Simulation summary

Formula  Space group  Case  Method  Remark  Result  measured
BaAg₂Te₂ (010) surface  Pnma  4.6 Å slab  r2SCAN meta-GGA  -  electron affinity χ 2.9 eV  -
TiMnCoGe  F-43m  (110) surface, 6.1 Å film  optPBE-vdW  doubtful: it includes the strain energy of another functional's geometry  surface energy per unit area 2.0 J m-2  -
ZnO  I4cm  (110) surface, 9.0 Å film  r2SCAN+rVV10  -  electron affinity χ 4.4 eV  ZnO (P63mc): electron affinity = 4.2 eV (approximate)
SnPb₃Se₂Te₂  Fmm2  -  r2SCAN meta-GGA  -  mixing energy relative to Pb₂SeTe and Sn₂SeTe in the Pmm2 structure -0.783 meV per atom  -
SrIrNiZn  -  (112̄0) slab, thickness ≈ 8 Å, Pt substituted for the outermost Ir  vdW-DF2  -  workfunction 3.4 eV  -
Nb₂Mo₂O₁₁  R3̄m  vanadium-on-Mo substitution, on 1 of 4 sublattice sites  r2SCANh  -  calculated largest E_g near the Fermi energy 2.620 eV; total spin magnetic moment of the cell 1 μ_B; largest local magnetic moment (spin contribution) 0.169 μ_B  -
Zr5MnSb3  P63/mcm  Nb substituting for Zr (8-fold site), 1 in 20  r2SCAN meta-GGA  -  ΔE_sub 0.9 eV  -
NaIO3  Pnma  (100) surface, 6.4 Å film  r2SCAN meta-GGA  -  ionization energy 7.3 eV  -
Mg₂Cd₄S₄TeSe  Cm  -  r2SCAN meta-GGA  -  bulk elastic modulus 55 GPa  -
TaMo (100) surface  P4/nmm  9.6 Å slab  DFT (PBEsol)  -  workfunction 4.0 eV  -
B₄P₂AsSb  P4̄m2  neutral missing As atom (v_As), 32-site supercell  HSE06 hybrid DFT  doubtful: the moment doesn't fit the electron count, so bands are partly filled on this k-mesh  calculated E_gap (HOMO-LUMO) 0.000 eV; total spin magnetic moment of the cell 1.5 μ_B; largest local magnetic moment (spin contribution) 0.152 μ_B  -
CrRu₂ (100) surface  Pnma  10.3 Å slab  r2SCAN+rVV10  -  average DOS within approximately ±0.2 eV of the Fermi level 0.983 states/eV per atom  -
SrLu2O4  Cmcm  neutral Kr interstitial, 28-atom cell  HSE06 hybrid DFT  -  calculated largest E_g near the Fermi energy 3.788 eV; calculated E_gap (HOMO-LUMO) 3.788 eV  -
CrB-type VB  Cmcm  (100) surface, 4.5 Å film  DFT-LDA  -  workfunction 4.4 eV  -
BaPdZn₂ (112̄0) surface  R3m  4.4 Å slab  r2SCAN+SOC  -  average DOS within approximately ±0.2 eV of the Fermi level 0.602 states/eV per atom  -
ordered Sc₀.₆Ga₀.₄N  -  (001) slab, film thickness ~8 Å, {110}-oriented with respect to the parent cubic axes, As in place of the outermost N  HISS+SOC  -  calculated band-gap energy 0.0 eV  -